DFT results

DFT-PBE gives the (10-10) wurtzite cadmium sulphide surface (film thickness 7.2 Å) (remark: doubtful: it includes the strain energy of another functional's geometry) a γ_surf of 0.31 J m-2.
PET-OMAD-S (machine-learned potential) gives the (11-20) surface of Al2AsSb in P3m1 (4.2 Å film) a γ_surf of 0.56 J m-2.
In the lab, Y2O3 (cubic, Ia-3) shows a mean surface energy of 1.66 J/m² (surface enthalpy). DFT-PBE predicts that a (0001)-oriented surface of rhombohedral Y2O3 (yttria) in No. 167 (film thickness 10.1 Å) has a γ_surf of 1.36 J m-2.
PET-OMat-S (machine-learned potential) gives the (010) surface of TiVSi2 in Cmmm (8.4 Å film) a γ_surf of 1.07 J m-2.
DFT (LDA) gives the (110) cubic boron arsenide surface (film thickness 11.8 Å) (remark: doubtful: it includes the strain energy of another functional's geometry) a γ_surf of 1.83 J m-2.
PET-OMat-S (machine-learned potential) predicts that the (001) rutile vanadium dioxide surface (film thickness 4.2 Å) has a γ_surf of 1.67 J m-2.
DFT-PBEsol predicts that the (001) orthorhombic NbPdSi surface in No. 62 (film thickness 14.8 Å) has a γ_surf of 2.51 J m-2.
PET-OMAD-S (machine-learned potential) predicts that the (10-10) rhombohedral AlC2Ti surface in No. 166 (film thickness 5.3 Å) has a γ_surf of 2.37 J m-2.
PET-MAD-S 1.6 (machine-learned potential) gives the (010) monoclinic GeN4Si2 surface in No. 11 (film thickness 4.4 Å) a γ_surf of 2.84 J m-2.
PET-OMat-S (machine-learned potential) predicts that the (110) B2 iron rhodium surface in No. 221 (film thickness 10.6 Å) has a γ_surf of 1.92 J m-2.
DFT-r2SCAN predicts that a (010)-oriented surface of orthorhombic CdSb (cadmium antimonide) in No. 61 (film thickness 8.3 Å) has a γ_surf of 0.40 J m-2.
revPBE gives a (10-10)-oriented surface of trigonal Nb2C (niobium subcarbide) in No. 164 (film thickness 10.9 Å) (remark: doubtful: it includes the strain energy of another functional's geometry) a γ_surf of 2.99 J m-2.
DFT-PBE predicts that the (110) surface of IrSn4 in Ccce (11.3 Å film) has a γ_surf of 0.72 J m-2.
DFT-PBEsol predicts that the (010) monoclinic CsInTe3 surface in No. 14 (film thickness 6.6 Å) has a γ_surf of 0.12 J m-2.
PET-MAD-S 1.6 (machine-learned potential) predicts that the (0001) hexagonal Al3Lu surface in No. 194 (film thickness 4.6 Å) has a γ_surf of 1.32 J m-2.
DFT-PBE predicts that the (010) monoclinic NbP2Ta surface in No. 7 (film thickness 14.1 Å) (remark: doubtful: it includes the strain energy of another functional's geometry) has a γ_surf of 2.32 J m-2.
DFT-PBEsol gives the (11-20) rhombohedral LN surface in No. 161 (film thickness 7.6 Å) (remark: doubtful: it includes the strain energy of another functional's geometry) a γ_surf of 1.32 J m-2.
DFT-r2SCAN gives the (100) tetragonal Al2As2GaSb surface in No. 119 (film thickness 4.2 Å) a γ_surf of 0.58 J m-2.
revPBE gives the (11-20) surface of BaCd2SbBi in P3m1 (9.9 Å film) (remark: doubtful: it includes the strain energy of another functional's geometry) a γ_surf of 0.34 J m-2.
DFT-PBEsol gives the (010) orthorhombic PdSi2Ti surface in No. 26 (film thickness 4.8 Å) a γ_surf of 1.44 J m-2.
rev-vdW-DF2 gives the (010) orthorhombic PdPtSi2 surface in No. 26 (film thickness 18.2 Å) (remark: doubtful: it includes the strain energy of another functional's geometry) a γ_surf of 2.21 J m-2.
SCAN predicts that the (10-11) rhombohedral As3P surface in No. 166 (film thickness 16.2 Å) (remark: doubtful: it includes the strain energy of another functional's geometry) has a γ_surf of 0.30 J m-2.
DFT-PBEsol gives the (100) tetragonal GeSbTi surface in No. 129 (film thickness 7.4 Å) a γ_surf of 1.44 J m-2.
PET-OMAD-S (machine-learned potential) predicts that a (010)-oriented surface of orthorhombic SrCl2 (strontium chloride) in No. 58 (film thickness 10.0 Å) has a γ_surf of 0.25 J m-2.